Q: What does LDA on r2SCAN+rVV10 geometries give for free-standing ZrO2(111) (cubic P-43m parent phase, thickness of 5 cation layers) (with 2 × (O replaced by 2 F) on each face per 45 Å² cell) (remark: not checked against measurements; the film left that phase as it relaxed, and what it became depends on the search)?
A: The excess energy normalised to surface area, averaged over both sides, taking the crystal and free HF and H2O at 0 K as zero is -0.201 J m-2, the relative energy (references: monoclinic P21/c bulk, free HF and free H2O, 0 K) is 8.6 meV per cation and the unsigned vacuum potential jump ΔV_vac between opposite faces is 0.00 eV.

Task: estimate the LDA on r2SCAN+rVV10 geometries result for a free-standing (001) film of 8 cation layers cut from polar orthorhombic (Pca21) HfO2 (polar axis c, with 2 × (O replaced by 2 F) on each face per 26 Å² cell, faces named by its polarization as cut) (remark: not checked against measurements; the film left that phase as it relaxed, and what it became depends on the search).
Answer: excess energy normalised to surface area, averaged over both sides, taking the crystal and free HF and H2O at 0 K as zero -1.628 J m-2, relative energy (references: monoclinic P21/c bulk, free HF and free H2O, 0 K) -284.2 meV per cation and vacuum level difference between the polar faces (positive minus negative) 0.00 eV

Task: estimate the HSE06 on r2SCAN+rVV10 geometries result for an unsupported (001) nanosheet comprising 4 cationic layers of orthorhombic Pca21-Hf0.5Zr0.5O2 (polar axis c, Hf and Zr in alternate planes, bare, faces named by its polarization as cut) (remark: not checked against measurements; the film left that phase as it relaxed, and what it became depends on the search).
Answer: surface excess energy per unit area relative to the parent crystal, averaged over both sides 1.357 J m-2, relative energy ΔE referenced to monoclinic P21/c bulk 627.0 meV per cation and vacuum level difference between the polar faces (positive minus negative) 0.00 eV